Crystal  Symmetry  Theory  Reflectivity (450 nm) [%]  Reflectivity (550 nm) [%]  Reflectivity (633 nm) [%]  Reflectivity (650 nm) [%]
rhombohedral Sc4MgPdZn2  R-3m, #166  r²SCAN  47  52  51  51
tetragonal Au6ZnGe  I4/mmm, #139  r²SCAN  57  63  73  75
YZn2Al  Cmcm  r²SCAN  49  46  45  49
monoclinic SrBi(BO3)2  C2/c, #15  r²SCAN  13  14  11  9